First-principles data

HSE06 gives AgBrF5 [P-1] a theoretical lowest direct bandgap of 2.54 eV.
r2SCAN gives Nb2FePd [P4/mmm] a reflectance at 450 nm of 57 %, a reflectance at 550 nm of 57 %, a reflectance at 633 nm of 60 % and a reflectance at 650 nm of 61 %.